First-principles data

| crystal | space group | case | functional | result |
|---|---|---|---|---|
| PdPt₂NiGe₂ | P3m1 | (112̄0) face, d_slab = 6.0 Å | PBEsol+DMFT | largest lasting moment of a d shell in the paramagnet 0.098 μB; largest instantaneous moment of a d shell 0.986 μB; mass enhancement of the quasiparticles 1.141 |
| Sr₂Ti₂AsSbOF₂ | I4mm | (100) face, d_slab = 4.0 Å | PBEsol+DMFT | largest lasting moment of a d shell in the paramagnet 0.591 μB; largest instantaneous moment of a d shell 1.546 μB |
| Sr₂LaCoMnO₇ | I4mm | - | PBEsol+DMFT | largest lasting moment of a d shell in the paramagnet 2.932 μB; largest instantaneous moment of a d shell 3.128 μB |
| L12 CrPt3 | Pm-3m | Sn substituting for Cr, 1 in 8 | PBEsol+DMFT | largest lasting moment of a d shell in the paramagnet 3.657 μB; largest instantaneous moment of a d shell 3.870 μB |
| CrCoP | Pnma | - | PBEsol+DMFT | largest lasting moment of a d shell in the paramagnet 1.269 μB; largest instantaneous moment of a d shell 2.320 μB; mass enhancement of the quasiparticles 2.307 |
| YMnGeO₅ | P1̄ | - | PBEsol+DMFT | largest lasting moment of a d shell in the paramagnet 3.903 μB; largest instantaneous moment of a d shell 3.979 μB |
| Fe₆Pt₂PdNi | P4mm | - | PBEsol+DMFT | largest lasting moment of a d shell in the paramagnet 2.734 μB; largest instantaneous moment of a d shell 2.899 μB |
| TiVO₄ | I4₁md | - | PBEsol+DMFT | largest lasting moment of a d shell in the paramagnet 0.757 μB; largest instantaneous moment of a d shell 1.578 μB; mass enhancement of the quasiparticles 2.209 |